First-principles data

At the DFT (r2SCAN) level, the (100) surface of Ni20Ga3B6 (Fm-3m) (no spin) shows a work function φ of 4.75 eV.

According to DFT (r2SCAN), the (0001) surface of Na2Li6Ti12B32I (R-3m) has a work function φ of 3.27 eV.

At the DFT (r2SCAN) level, Fe2Co(10-12) surface (P-3m1) shows a work function φ of 4.88 eV.

At the DFT (r2SCAN) level, NbW2B(150) surface (Cmcm) shows a work function φ of 4.52 eV.

According to r2SCAN+rVV10, PdSbS(100) surface (Pca21) has a work function φ of 4.96 eV.

At the DFT (r2SCAN) level, Ho2Pt(112) surface (Pnma) shows a work function φ of 3.44 eV.

According to r2SCAN+rVV10, the (017) surface of Ce4Ni3N7 (Immm) (no spin) has a work function φ of 3.95 eV.

According to DFT (r2SCAN), Co2FeGa(110) surface (Fm-3m) has a work function φ of 4.69 eV.

At the DFT (r2SCAN) level, Ra2RhH6(111) surface (Fm-3m) shows a work function φ of 1.52 eV.

According to DFT (r2SCAN), Ca3Ir2(10-11) surface (R-3) has a work function φ of 3.00 eV.

At the r2SCAN+rVV10 level, CsScHf3N5(001) surface (P2/m) shows a work function φ of 2.35 eV.

According to DFT (r2SCAN), the (10-17) surface of Hf2W3Al (R-3m) has a work function φ of 3.89 eV.

At the DFT (r2SCAN) level, LaAl3C3(0001) surface (P63/mmc) shows a work function φ of 1.86 eV.

According to DFT (r2SCAN), Y5Pt2In4(401) surface (Pbam) has a work function φ of 3.55 eV.

According to DFT-PBEsol, V3IrAl2(10-10) surface (P6/mmm) has a work function φ of 4.42 eV.

According to DFT (r2SCAN), the (112) surface of TiV2Tc2 (I4/mmm) has a work function φ of 4.08 eV.